Sr2CuAg4Al5 intermetallic (space group Amm2, no. 38) | r2SCAN meta-GGA | unscreened intraband plasma energy: 3.10 eV | unscreened plasma energy (minimum over polarisation directions): 3.01 eV | lowest bulk plasmon energy: 11.19 eV | localised surface plasmon Q factor (−ε1/ε2) for 633 nm light: 0.15 | solar absorptance of an opaque sample: 40 % | daylight transmission at 10 nm thickness: 20 %
Sc3As2Te (space group I4/mmm, no. 139) | r2SCAN meta-GGA | scandium 3d occupation number per atom: 1.8 | EF-referenced center of mass of the occupied Sc 3d partial DOS: -3.04 eV | arsenic 4s occupation number per atom: 1.6 | EF-referenced center of mass of the occupied As 4s partial DOS: -11.22 eV | arsenic 4p occupation number per atom: 4.1 | EF-referenced center of mass of the occupied As 4p partial DOS: -3.11 eV
barium magnesium germanide (Ba3Mg4Ge4) (space group Immm, no. 71) | r2SCAN meta-GGA | volume-normalised absorption cross-section of a small spherical particle in water over 400–700 nm: 9.0 μm²/μm³ | volume-normalised absorption cross-section of a small spherical particle in water over 700–1350 nm: 2.1 μm²/μm³
LaCoIr2Al4 intermetallic (space group R-3m, no. 166) | r2SCAN meta-GGA | net magnetization: 0.00 Bohr magnetons per atom